DFT results

Task: estimate the rev-vdW-DF2 result for the reaction SiCH3* → CH3* + Si* on Si/Ti-terminated C54-TiSi2(131) (axes a < b < c).
Answer: length of the breaking C-Si bond in the transition state 3.08 angstrom, TS imaginary mode frequency with a frozen slab (absolute value) 80 1/cm, net QTAIM charge on the adsorbate in the transition state -0.54 e and ZPE(TS) − ZPE(reactant state) -0.09 eV

Q: What does rev-vdW-DF2 give for breakdown of SiClCH3 already adsorbed on Co/Si-terminated CoSi2(110) into CH3* and SiCl*?
A: The length of the breaking C-Si bond in the transition state is 2.43 angstrom, the TS imaginary mode frequency with a frozen slab (absolute value) is 187 1/cm, the net QTAIM charge on the adsorbate in the transition state is -0.13 e and the ZPE(TS) − ZPE(reactant state) is -0.02 eV.